Simulation summary

[LDA] MnBi2O6 [P-31m] (remark: not the ground state): net spin moment = 0.3 μB per atom
[HSE06] MgCd5S3Te3 [P3m1] (remark: doubtful: it includes the strain energy of another functional's geometry): E_form = -0.7 eV per atom
[MACE-MPA-0 (machine-learned potential)] FePrSiGe [Amm2], ε = -3% along [001], all other strain components zero: E(ε) − E(0) = 9.534 meV atom⁻¹, uniaxial stress (+ tensile, − compressive) = -5.872 GPa
[PBEsol] Mg2GdAg [I4/mmm], at 4.5 GPa: theoretical band gap = 0.0 eV
[r²SCAN+SOC] C10H24N2NiO6 [C2], P = 4 GPa: highest spin magnetic moment among all atomic sites = 1.656 μB, magnitude of the largest atomic orbital magnetic moment = 0.075 μB
[HSE06] Al5P2As3 [Imm2]: theoretical smallest valence-to-conduction band gap at the same k-point = 2.021 eV
[PBEsol] RhTa [P4/mmm]: incompressibility = 260 GPa
[PBEsol] Al2Ga2InP5 [I-4m2]: V/N = 21 Å³ per atom